Compound; Case; Method; Remark; Result
amorphous SiO2 with 4.1×10¹⁴ OH/cm²; "reaction [C2H3O2]* + Mo(C6H6)2 → [C2H3O2]Mo(C6H6)* + C6H6 at a full inhibitor layer of acetic acid (bound by AcOH + OH* → C2H3O2* + H2O; 3.4 per nm²), less one molecule per cell,, slab cell with a surface area of 1.45 nm²"; rev-vdW-DF2//r2SCAN+rVV10; "not checked against measurements; a structure isn't fully relaxed; from a constrained structure, not a true saddle; one patch of a glass that a learned potential made; the slab has a lower form"; transition-state level, with the zero of energy at the separated reactants 1.21 eV
clean (0001) facet of Ru; "reaction [C2H3O2]* + Ru(tmm)(CO)3 → [C2H3O2]Ru(tmm)(CO)2* + CO (Ru(tmm)(CO)3 = tricarbonyl(trimethylenemethane)ruthenium) at a full inhibitor layer of acetic acid (bound by AcOH → C2H3O2* + ½ H2; 7.6 per nm²), less one molecule per cell,, slab cell with a surface area of 1.57 nm²"; r2SCAN+rVV10; "not checked against measurements; an unconfirmed saddle"; "transition-state level, with the zero of energy at the separated reactants 1.98 eV; activation barrier relative to the adsorbed state 2.45 eV"
amorphous Al2O3 with 7.2 OH per nm²; "reaction Mo(CO)6 → Mo(CO)5* + CO at a full inhibitor layer of pivalic acid (bound by tBuCOOH + OH* → C5H9O2* + H2O; 3.6 per nm²), less one molecule per cell,, 1.11 nm² cell"; r2SCAN+rVV10; "not checked against measurements; one patch of a glass that a learned potential made; the slab has a lower form"; "transition-state level, with the zero of energy at the separated reactants 1.43 eV; activation barrier relative to the adsorbed state 1.95 eV; adsorbed-product state energy with respect to the isolated reactants 1.33 eV; ΔE_rxn (separated reactants → separated products) 1.17 eV"
amorphous HfO2 with 6.7×10¹⁴ OH/cm²; "reaction O-H* + HfCpCl3 → O-Hf(C5H5)Cl2* + HCl (HfCpCl3 = trichloro(cyclopentadienyl)hafnium) at a full inhibitor layer of bis(dimethylamino)dimethylsilane (bound by SiMe2(NMe2)2 + H* → SiC4H12N* + C2H7N; 1.7 per nm²), slab cell with a surface area of 1.19 nm²"; ωB97M-V//r2SCAN+rVV10; "not checked against measurements; from a constrained structure, not a true saddle; one patch of a glass that a learned potential made"; "transition-state level, with the zero of energy at the separated reactants -0.74 eV; activation barrier relative to the adsorbed state -0.09 eV; ΔETS = ETS(with inhibitor) − ETS(without inhibitor), best site on each surface 0.43 eV"
amorphous Si3N4 surface with 4.3 NH2 nm⁻² and 4.3 NH nm⁻²; "reaction RuO4 → RuO4* (in which the surface's Si-N bond parts) at a full inhibitor layer of octylphosphonic acid (bound by OctPO3H2 + NH2* → PC8H18O3* + NH3; 4.3 per nm²), slab cell with a surface area of 1.16 nm²"; rev-vdW-DF2//r2SCAN+rVV10; "not checked against measurements; from a constrained structure, not a true saddle; its edge-sharing tetrahedra may be unusually reactive; one patch of a glass that a learned potential made; the slab has a lower form"; "transition-state level, with the zero of energy at the separated reactants 5.10 eV; activation barrier relative to the adsorbed state 5.39 eV; ΔETS = ETS(with inhibitor) − ETS(without inhibitor), best site on each surface 4.77 eV"
clean (110) facet of W; "reaction [C2H3O2]* + Ru(EtCp)2 → EtCp* + [C2H3O2]Ru(EtCp)* (Ru(EtCp)2 = bis(ethylcyclopentadienyl)ruthenium) at a full inhibitor layer of acetic acid (bound by AcOH → C2H3O2* + ½ H2; 7.4 per nm²), less one molecule per cell,, slab cell with a surface area of 1.48 nm²"; rev-vdW-DF2//r2SCAN+rVV10; "not checked against measurements; from a constrained structure, not a true saddle"; "transition-state level, with the zero of energy at the separated reactants 6.65 eV; activation barrier relative to the adsorbed state 7.01 eV"
a-InGaZnO4 surface, OH coverage 6.9 nm⁻²; reaction O-H* + Hf(NMe2)4 → O-Hf(NMe2)3* + HNMe2 (first ligand exchange), lateral cell area of 1.16 nm²; r2SCAN+rVV10; "this method missed its lab check on barriers; a barrierless path may exist; a higher saddle may lie on the way; a lower path may exist; one patch of a glass that a learned potential made"; "ΔE‡ measured from the infinitely separated reactants -1.41 eV; reverse activation barrier measured from the adsorbed final state 1.16 eV; overall energy barrier including desorption (largest rise from any state to a later one) 1.00 eV"